Relaxed structures from a DFT study of Li on Ga's site at the threading screw (c-type) dislocation in GaN (P63mc)

They can include metastable forms and reference structures, such as a clean host or a free molecule. Learned potentials proposed many of the starting structures, and made any amorphous part.

The defect in the dipole's cell (Ga335LiN336, charge +1, net moment 1 μB), relaxed in r2SCAN:
672
Lattice="17.5781 -19.2567 2.5678 20.6375 19.2567 -2.5087 0 0 10.3674" pbc="T T T"
N 15.359 13.31 -1.372
N 16.957 10.542 -1.333
N 23.307 10.564 -1.308
N 24.89 13.329 -1.294
N 20.132 10.554 -1.242
N 18.533 13.318 -1.178
N 21.713 13.325 -1.157
N 23.287 16.092 -0.987
Ga 13.75 8.692 -0.914
Ga 26.518 8.732 -0.898
N 20.107 16.082 -0.934
Ga 15.337 11.452 -0.791
Ga 15.348 5.946 -0.661
Ga 24.92 5.989 -0.695
Ga 16.939 8.703 -0.682
Ga 23.326 8.728 -0.675
Ga 24.921 11.477 -0.737
Ga 20.134 8.715 -0.601
Ga 18.53 11.458 -0.613
Ga 21.727 11.469 -0.597
Ga 16.923 14.203 -0.555
Ga 18.544 5.962 -0.514
Ga 21.738 5.97 -0.523
Ga 20.122 14.208 -0.451
Ga 23.318 14.219 -0.508
Ga 23.35 3.224 -0.365
Ga 16.96 3.21 -0.333
Ga 20.155 3.22 -0.288
N 4.25 3.238 -0.249
Ga 18.515 16.944 -0.218
Ga 21.704 16.96 -0.216
Ga 12.201 0.46 0.016
Ga 15.391 0.466 -0.014
Ga 18.578 0.469 -0.004
Ga 21.761 0.478 0.002
N 32.813 3.204 0.033
N 7.498 3.227 0.057
N 9.266 0.387 0.232
Ga 2.638 2.286 0.236
Ga 23.383 -2.272 0.373
Ga 5.832 2.284 0.353
Ga 34.467 2.267 0.408
N 28.184 -3.291 0.485
Ga 13.827 -2.282 0.476
N 9.056 5.948 0.5
N 31.232 5.963 0.478
Ga 26.552 -2.237 0.586
Ga 31.263 2.217 0.676
N 29.606 3.186 0.67
N 10.622 8.704 0.696
N 29.657 8.73 0.729
Ga 24.97 -5.033 0.777
N 8.946 -3.144 0.771
N 10.743 3.212 0.804
Ga 32.874 5.028 0.85
N 7.427 -5.923 0.914
Ga 12.243 -5.02 0.903
Ga 10.634 -2.243 0.933
Ga 9.055 2.383 0.869
Ga 7.397 5.029 0.871
N 28.071 5.958 0.914
N 29.01 -0.514 1
N 12.225 5.945 0.97
N 13.792 8.703 1.041
Ga 10.65 -7.764 1.136
Ga 26.554 -7.811 1.081
Ga 8.988 7.775 1.149
N 26.486 8.729 1.057
Ga 28.11 -5.071 1.199
N 31.338 -3.166 1.187
N 15.376 11.467 1.164
N 24.896 11.495 1.218
N 5.81 -3.164 1.313
N 26.508 3.163 1.301
Ga 29.712 5.02 1.31
N 15.375 5.923 1.296
N 24.907 5.951 1.26
N 16.96 8.698 1.272
N 23.313 8.72 1.279
N 18.545 11.469 1.341
Ga 9.061 -4.982 1.357
N 13.805 3.137 1.434
Ga 10.586 5.021 1.388
N 18.554 5.937 1.441
N 21.735 5.945 1.432
N 20.137 8.708 1.353
N 21.72 11.481 1.356
N 16.96 14.231 1.4
N 23.301 14.251 1.447
Ga 7.475 -7.767 1.491
Ga 29.734 -7.809 1.452
N 34.497 -3.167 1.549
Ga 29.62 -2.344 1.498
Ga 12.165 7.784 1.537
Ga 28.114 7.802 1.532
N 20.126 14.237 1.503
N 16.978 3.166 1.624
N 23.342 3.174 1.593
Ga 31.302 -5.049 1.703
N 7.165 -0.372 1.66
N 28.207 0.26 1.731
N 20.16 3.178 1.668
Ga 13.75 10.538 1.654
Ga 26.521 10.565 1.708
N 18.531 16.992 1.737
N 21.704 16.999 1.739
Ga 5.873 -5.031 1.781
N 4.167 -0.393 1.807
Ga 28.131 2.26 1.765
Ga 26.532 5.046 1.786
Ga 15.346 7.783 1.84
Ga 24.93 7.807 1.834
Ga 7.396 -2.253 1.885
N 1.031 -0.414 1.862
N 32.918 -0.391 1.906
N 36.094 -0.423 1.938
N 15.418 0.394 1.942
N 24.986 0.389 1.939
Ga 13.755 5.025 1.865
Ga 16.939 10.536 1.897
Ga 23.33 10.558 1.921
Ga 15.343 13.279 1.857
Ga 24.926 13.317 1.933
N 12.254 0.289 1.971
N 18.594 0.417 1.953
N 21.781 0.42 1.96
Ga 18.542 7.793 1.994
Ga 21.738 7.802 1.992
Ga 20.135 10.546 1.988
Ga 12.235 2.218 2.05
Ga 16.953 5.041 2.092
Ga 23.341 5.051 2.065
Ga 18.533 13.286 2.052
Ga 21.728 13.3 2.072
Ga 4.249 -2.282 2.188
Ga 32.882 -2.315 2.192
N 2.623 2.349 2.192
Ga 24.942 2.293 2.243
Ga 20.147 5.05 2.153
Ga 23.32 16.054 2.24
N 15.399 -16.031 2.321
N 18.611 -16.025 2.258
N 17.018 -2.338 2.272
N 20.21 -2.329 2.254
N 23.412 -2.331 2.334
Ga 8.808 0.342 2.307
Ga 15.386 2.287 2.312
N 5.808 2.378 2.302
Ga 20.124 16.037 2.294
N 13.838 -2.362 2.428
Ga 18.569 2.298 2.388
Ga 21.756 2.305 2.381
N 34.455 2.334 2.372
N 17.004 -13.29 2.507
N 20.214 -13.287 2.512
N 18.615 -5.072 2.479
N 21.813 -5.068 2.528
N 18.61 -10.55 2.605
N 17.012 -7.813 2.627
N 20.214 -7.81 2.613
N 15.419 -5.081 2.579
N 26.636 -2.36 2.582
Ga 2.611 0.46 2.594
Ga 5.722 0.472 2.584
N 13.794 -13.291 2.66
N 23.428 -13.292 2.69
N 15.405 -10.552 2.684
N 21.818 -10.55 2.682
N 25.01 -5.062 2.735
Ga 13.849 -0.46 2.748
Ga 17.009 -0.454 2.693
Ga 20.186 -0.447 2.693
Ga 23.368 -0.44 2.716
Ga 34.568 0.439 2.72
Ga 37.683 0.452 2.682
N 31.255 2.365 2.666
Ga 17.023 -16.974 2.813
N 13.813 -7.815 2.792
N 23.415 -7.807 2.752
Ga 26.529 -0.476 2.77
N 8.968 2.269 2.825
N 7.426 5.059 2.825
N 32.849 5.088 2.808
N 25.02 -10.552 2.915
N 12.201 -10.538 2.909
N 12.231 -5.091 2.855
N 10.678 -2.423 2.893
Ga 31.732 0.615 2.949
N 26.607 -7.794 3.038
Ga 18.616 -3.202 2.971
Ga 21.8 -3.195 3.007
Ga 4.209 3.212 2.977
Ga 15.424 -14.223 3.133
Ga 18.612 -14.221 3.064
Ga 21.798 -14.222 3.148
N 10.608 -7.771 3.094
Ga 15.445 -3.21 3.061
Ga 10.72 -0.536 3.103
N 9.034 7.766 3.106
Ga 17.019 -11.468 3.238
Ga 20.204 -11.467 3.239
Ga 17.028 -5.96 3.199
Ga 20.208 -5.954 3.177
N 28.206 -5.029 3.164
Ga 24.989 -3.184 3.179
Ga 32.905 3.238 3.241
Ga 15.432 -8.716 3.339
Ga 18.615 -8.712 3.254
Ga 21.797 -8.711 3.32
Ga 23.387 -5.95 3.306
N 9.007 -4.992 3.318
Ga 7.383 3.178 3.27
N 10.631 4.97 3.35
N 29.641 5.018 3.27
Ga 13.83 -11.463 3.388
Ga 23.387 -11.47 3.401
N 7.431 -7.755 3.449
N 29.783 -7.789 3.409
Ga 13.853 -5.972 3.379
Ga 12.303 -3.24 3.359
N 29.888 -2.285 3.434
Ga 24.975 -8.714 3.537
N 12.206 7.753 3.495
N 28.069 7.791 3.49
Ga 12.239 -8.7 3.567
Ga 26.555 -5.948 3.611
N 13.787 10.534 3.609
Ga 10.651 -11.462 3.679
Ga 10.654 -5.931 3.721
N 5.84 -4.981 3.739
N 31.381 -5.029 3.659
Ga 28.165 -3.187 3.71
N 27.963 2.206 3.729
N 26.468 5.031 3.742
Ga 8.983 5.922 3.724
Ga 31.286 5.953 3.705
N 26.485 10.563 3.664
N 7.426 -2.173 3.844
N 13.8 4.986 3.823
N 15.376 7.767 3.795
N 24.896 7.799 3.789
N 15.356 13.325 3.81
Ga 9.062 -8.692 3.895
Ga 28.148 -8.717 3.872
Ga 29.607 3.204 3.879
N 18.549 7.784 3.947
N 21.723 7.794 3.946
Ga 10.573 8.695 3.923
N 16.954 10.547 3.851
N 20.131 10.556 3.942
N 23.308 10.562 3.876
N 24.89 13.328 3.89
Ga 29.731 -5.965 4.047
Ga 9.079 -3.165 3.976
N 12.246 2.176 3.995
Ga 10.57 3.136 3.997
N 16.969 5.013 4.046
N 23.308 5.031 4.019
Ga 29.699 8.723 3.956
N 18.53 13.322 4.007
N 21.712 13.326 4.027
Ga 7.476 -5.929 4.141
N 32.961 -2.263 4.149
N 4.249 -2.235 4.145
N 20.141 5.027 4.106
Ga 28.102 5.971 4.145
N 24.872 2.259 4.199
Ga 12.157 5.929 4.197
N 23.285 16.093 4.197
N 15.388 2.246 4.265
N 18.563 2.264 4.342
N 21.731 2.27 4.335
Ga 13.749 8.698 4.269
Ga 26.518 8.728 4.285
N 20.101 16.087 4.25
Ga 31.328 -3.251 4.42
Ga 29.827 -0.682 4.434
Ga 15.334 11.462 4.392
Ga 24.922 11.475 4.447
Ga 5.894 -3.177 4.538
N 2.645 0.499 4.547
N 5.848 0.533 4.516
Ga 26.49 3.242 4.519
Ga 15.347 5.949 4.523
Ga 24.92 5.982 4.487
Ga 16.937 8.707 4.501
Ga 23.327 8.725 4.508
N 16.982 -0.491 4.648
N 20.165 -0.485 4.647
N 37.677 0.49 4.636
Ga 20.133 8.717 4.583
Ga 18.529 11.461 4.571
Ga 21.726 11.469 4.586
Ga 16.921 14.211 4.631
N 13.78 -0.509 4.704
N 23.327 -0.486 4.671
N 26.432 -0.486 4.711
N 34.508 0.48 4.675
Ga 13.748 3.198 4.656
Ga 18.542 5.964 4.669
Ga 21.735 5.974 4.661
Ga 20.12 14.211 4.733
Ga 23.317 14.22 4.676
N 17.011 -16.921 4.771
Ga 34.512 -3.239 4.772
N 31.37 0.404 4.781
Ga 23.329 3.234 4.821
N 18.603 -3.228 4.926
Ga 7.509 -0.405 4.899
Ga 27.995 0.548 4.927
N 4.251 3.238 4.934
Ga 16.957 3.212 4.851
Ga 20.147 3.222 4.896
N 18.606 -14.176 5.018
N 15.395 -3.232 5.018
N 21.808 -3.226 4.964
Ga 4.262 -0.452 5.042
Ga 18.508 16.954 4.967
Ga 21.7 16.962 4.968
N 15.407 -14.181 5.089
N 21.804 -14.168 5.101
N 20.213 -5.966 5.131
N 25.024 -3.219 5.142
Ga 1.066 -0.465 5.093
N 10.467 -0.407 5.084
N 17.007 -11.442 5.191
N 20.21 -11.439 5.192
N 18.611 -8.704 5.207
N 17.007 -5.967 5.153
Ga 32.974 -0.547 5.192
Ga 36.11 -0.481 5.178
Ga 12.201 0.461 5.2
Ga 15.389 0.466 5.17
Ga 18.573 0.469 5.181
Ga 21.745 0.478 5.188
Ga 24.886 0.503 5.171
N 7.498 3.227 5.241
N 32.831 3.23 5.198
N 13.806 -11.44 5.343
N 15.405 -8.704 5.293
N 21.816 -8.706 5.274
N 13.796 -5.962 5.335
N 23.421 -5.966 5.263
N 12.167 -3.206 5.323
N 23.413 -11.45 5.355
N 9.265 0.386 5.416
Ga 2.639 2.287 5.42
Ga 15.437 -16.052 5.548
Ga 18.613 -16.048 5.486
N 12.198 -8.701 5.523
N 25.019 -8.718 5.493
Ga 17.009 -2.284 5.501
Ga 20.196 -2.281 5.482
Ga 5.832 2.284 5.537
N 10.607 -11.464 5.636
N 26.623 -5.954 5.566
Ga 23.382 -2.27 5.561
Ga 34.477 2.273 5.597
Ga 17.02 -13.298 5.736
Ga 20.2 -13.295 5.741
N 10.589 -5.934 5.681
Ga 18.612 -5.035 5.709
N 28.274 -3.149 5.672
Ga 13.826 -2.283 5.66
N 9.055 5.947 5.684
N 31.234 5.967 5.661
Ga 18.611 -10.543 5.835
N 28.199 -8.727 5.828
Ga 20.205 -7.788 5.843
Ga 15.427 -5.037 5.809
Ga 21.797 -5.032 5.758
Ga 26.557 -2.244 5.816
N 29.573 3.212 5.816
Ga 13.842 -13.289 5.885
Ga 23.381 -13.304 5.917
Ga 15.428 -10.541 5.913
Ga 21.796 -10.544 5.911
N 9.018 -8.699 5.851
Ga 17.02 -7.789 5.857
Ga 31.277 2.351 5.912
N 10.621 8.701 5.879
N 29.655 8.732 5.912
Ga 13.833 -7.788 6.022
Ga 23.39 -7.789 5.982
N 29.787 -5.95 6
Ga 24.975 -5.021 5.966
N 8.946 -3.145 5.955
N 10.742 3.211 5.988
Ga 32.886 5.048 6.048
Ga 24.981 -10.557 6.142
Ga 12.238 -10.539 6.135
N 7.426 -5.925 6.098
Ga 12.243 -5.021 6.087
Ga 10.634 -2.243 6.117
Ga 9.055 2.382 6.053
Ga 7.397 5.028 6.055
N 28.061 5.968 6.099
N 12.225 5.943 6.153
N 13.792 8.7 6.224
N 26.482 8.733 6.24
Ga 10.648 -7.767 6.32
Ga 26.566 -7.787 6.263
Ga 8.986 7.773 6.332
N 15.379 11.46 6.346
Ga 28.145 -4.997 6.368
N 31.313 -3.116 6.383
N 24.897 5.962 6.441
N 24.894 11.497 6.402
Ga 9.061 -4.983 6.541
N 5.809 -3.165 6.497
N 26.47 3.188 6.465
Ga 29.706 5.042 6.496
N 15.374 5.922 6.48
N 16.96 8.696 6.455
N 20.136 8.71 6.537
N 23.309 8.724 6.462
N 18.544 11.471 6.525
N 21.718 11.483 6.54
Ga 29.733 -7.792 6.637
N 13.805 3.136 6.618
Ga 10.586 5.02 6.572
N 18.553 5.936 6.624
N 21.731 5.947 6.615
N 16.958 14.235 6.585
N 23.301 14.252 6.63
Ga 7.474 -7.769 6.675
N 34.491 -3.158 6.732
Ga 12.164 7.782 6.72
Ga 28.111 7.81 6.719
N 20.126 14.239 6.687
N 7.163 -0.372 6.844
N 16.977 3.165 6.808
N 23.335 3.178 6.778
Ga 13.751 10.534 6.836
Ga 31.299 -5.023 6.882
Ga 29.68 -2.169 6.857
N 28.161 0.4 6.93
N 20.158 3.178 6.852
Ga 26.519 10.568 6.892
N 18.529 16.992 6.921
N 21.703 17 6.923
Ga 5.873 -5.032 6.965
N 1.02 -0.412 7.048
N 4.163 -0.393 6.992
Ga 28.095 2.35 7.024
Ga 13.755 5.025 7.049
Ga 26.517 5.061 6.973
Ga 15.347 7.781 7.023
Ga 24.925 7.813 7.019
Ga 15.347 13.269 7.038
Ga 7.395 -2.254 7.069
N 32.864 -0.372 7.133
N 36.06 -0.411 7.133
N 15.417 0.394 7.126
N 18.594 0.417 7.137
N 21.78 0.42 7.145
N 24.979 0.401 7.13
Ga 16.941 10.533 7.08
Ga 23.329 10.561 7.105
Ga 24.925 13.318 7.117
N 12.253 0.288 7.155
Ga 12.235 2.217 7.234
Ga 18.542 7.792 7.177
Ga 21.736 7.803 7.177
Ga 20.134 10.547 7.171
Ga 18.532 13.288 7.234
Ga 16.952 5.04 7.276
Ga 20.146 5.05 7.337
Ga 23.337 5.055 7.251
Ga 21.728 13.301 7.255
N 18.614 -16.024 7.441
Ga 4.247 -2.282 7.372
N 20.21 -2.329 7.438
Ga 32.881 -2.3 7.394
N 29.393 -0.221 7.423
N 2.621 2.348 7.376
Ga 24.937 2.304 7.443
Ga 23.319 16.055 7.423
N 15.405 -16.028 7.504
N 17.018 -2.338 7.456
N 23.412 -2.329 7.518
Ga 8.807 0.341 7.491
Ga 15.385 2.286 7.495
N 5.807 2.377 7.486
Ga 20.122 16.039 7.477
N 13.837 -2.362 7.612
Ga 18.568 2.298 7.572
Ga 21.754 2.305 7.566
N 34.453 2.343 7.553
N 17.006 -13.289 7.69
N 20.215 -13.286 7.695
N 18.614 -5.072 7.663
N 21.812 -5.067 7.712
N 13.8 -13.284 7.841
N 18.611 -10.549 7.789
N 17.012 -7.812 7.81
N 20.214 -7.809 7.797
N 15.419 -5.08 7.763
N 26.642 -2.353 7.772
Ga 2.605 0.46 7.778
Ga 5.72 0.472 7.768
N 23.428 -13.293 7.873
N 15.407 -10.55 7.867
N 21.817 -10.55 7.866
N 23.414 -7.807 7.936
N 25.007 -5.059 7.919
Ga 13.849 -0.46 7.931
Ga 17.009 -0.454 7.877
Ga 20.187 -0.447 7.878
Ga 23.374 -0.437 7.907
Ga 34.49 0.451 7.914
Ga 37.662 0.453 7.866
Ga 31.334 0.562 7.924
N 31.258 2.439 7.857
Ga 17.028 -16.972 7.999
N 13.813 -7.815 7.975
N 12.231 -5.091 8.039
Ga 26.571 -0.426 7.992
N 8.968 2.268 8.009
N 7.425 5.056 8.008
N 32.861 5.086 8.001
N 25.018 -10.557 8.097
N 12.202 -10.536 8.091
N 10.678 -2.423 8.077
Ga 18.614 -14.22 8.248
N 26.601 -7.807 8.217
Ga 15.445 -3.209 8.245
Ga 18.616 -3.202 8.155
Ga 21.8 -3.194 8.191
Ga 4.208 3.21 8.161
Ga 15.427 -14.219 8.318
Ga 21.798 -14.222 8.331
N 10.608 -7.77 8.277
N 28.199 -5.067 8.321
Ga 10.72 -0.536 8.286
N 9.032 7.761 8.29
Ga 17.02 -11.467 8.422
Ga 20.204 -11.466 8.423
Ga 18.615 -8.712 8.437
Ga 17.028 -5.959 8.383
Ga 20.207 -5.954 8.361
Ga 24.99 -3.175 8.371
Ga 32.901 3.217 8.441
Ga 15.432 -8.715 8.523
Ga 21.796 -8.711 8.504
Ga 23.386 -5.95 8.491
N 9.007 -4.991 8.502
Ga 12.303 -3.239 8.543
Ga 7.382 3.176 8.453
N 10.631 4.968 8.534
N 29.659 5.067 8.452
Ga 13.833 -11.457 8.573
Ga 23.386 -11.473 8.584
N 7.43 -7.754 8.633
N 29.782 -7.796 8.593
Ga 13.853 -5.971 8.562
Ga 24.972 -8.72 8.719
N 12.207 7.749 8.678
N 28.07 7.805 8.674
Ga 12.239 -8.698 8.75
Ga 26.548 -5.965 8.785
N 31.387 -5.051 8.834
N 29.86 -2.377 8.815
N 13.79 10.524 8.792
N 26.485 10.567 8.848
Ga 10.651 -11.455 8.863
Ga 10.654 -5.931 8.905
N 5.839 -4.981 8.923
Ga 28.138 -3.258 8.911
N 28.026 2.346 8.907
N 26.463 5.059 8.926
Ga 8.982 5.919 8.908
Ga 31.302 5.971 8.886
N 7.425 -2.173 9.028
N 13.801 4.984 9.007
N 15.378 7.763 8.979
N 24.893 7.806 8.973
Ga 9.061 -8.69 9.079
Ga 28.146 -8.721 9.055
Ga 29.645 3.253 9.07
N 18.551 7.782 9.131
N 21.724 7.792 9.13
Ga 10.572 8.688 9.107
Ga 29.703 8.729 9.14
Ga 29.733 -5.973 9.229
Ga 9.079 -3.164 9.159
N 12.247 2.175 9.179
Ga 10.57 3.134 9.181
N 16.971 5.011 9.23
N 23.313 5.028 9.205
Ga 7.475 -5.928 9.325
N 32.956 -2.261 9.339
N 4.248 -2.234 9.328
N 20.143 5.025 9.29
Ga 28.108 5.982 9.323
N 15.39 2.246 9.449
N 24.91 2.262 9.395
Ga 12.158 5.926 9.381
Ga 29.638 -0.592 9.483
N 18.568 2.264 9.527
N 21.742 2.27 9.519
Ga 31.352 -3.288 9.622
Ga 5.894 -3.176 9.722
N 2.641 0.499 9.731
N 5.847 0.533 9.7
Ga 26.537 3.261 9.696
N 16.985 -0.49 9.832
N 20.173 -0.483 9.833
N 37.664 0.489 9.819
Ga 13.749 3.197 9.84
N 13.781 -0.509 9.887
N 23.345 -0.483 9.86
N 26.508 -0.534 9.904
N 31.256 0.437 9.888
N 34.472 0.479 9.865
N 17.01 -16.919 9.955
Ga 34.509 -3.23 9.959
N 18.603 -3.227 10.11
N 21.806 -3.227 10.148
Ga 7.509 -0.404 10.083
Li 27.756 0.829 10.147
N 18.607 -14.177 10.202
N 15.395 -3.231 10.201
Ga 4.259 -0.451 10.225
N 15.411 -14.18 10.273
N 21.803 -14.17 10.284
N 17.007 -5.966 10.337
N 20.212 -5.967 10.315
N 25.009 -3.24 10.328
Ga 1.058 -0.464 10.274
Ga 32.867 -0.499 10.289
Ga 36.084 -0.479 10.346
N 10.467 -0.406 10.268
Ga 24.963 0.458 10.329
N 17.008 -11.442 10.375
N 20.209 -11.441 10.376
N 18.61 -8.704 10.391
N 23.414 -5.975 10.447
N 23.41 -11.456 10.538
N 13.809 -11.437 10.527
N 15.406 -8.702 10.477
N 21.813 -8.71 10.457
N 13.797 -5.96 10.519
N 12.168 -3.204 10.506
Ga 15.432 -16.053 10.73
Ga 18.611 -16.05 10.67
N 12.201 -8.695 10.706
N 25.009 -8.733 10.675
N 26.599 -5.998 10.743
Ga 17.01 -2.283 10.685
Ga 20.197 -2.279 10.665
N 10.615 -11.447 10.818
Ga 17.021 -13.298 10.92
Ga 20.2 -13.296 10.924
N 10.59 -5.931 10.864
Ga 18.612 -5.034 10.893
Ga 21.796 -5.033 10.941
Ga 18.611 -10.543 11.019
N 9.019 -8.694 11.035
N 28.196 -8.738 11.013
Ga 17.021 -7.788 11.041
Ga 20.205 -7.789 11.027
Ga 15.427 -5.035 10.993
Ga 13.846 -13.289 11.071
Ga 23.38 -13.307 11.1
Ga 15.43 -10.54 11.097
Ga 21.794 -10.547 11.095
Ga 13.835 -7.785 11.205
Ga 23.386 -7.795 11.164
N 29.782 -5.972 11.188
Ga 24.976 -10.566 11.326
Ga 12.244 -10.532 11.32
